Calculated properties

At the DFT-r2SCAN level, Ce₂HTe₂F (No. 187) shows a sizes of spin moments (with spin-orbit coupling, Ce) of 0.94 μB and a net spin moment (with spin-orbit coupling) of 1.98 μB per formula unit.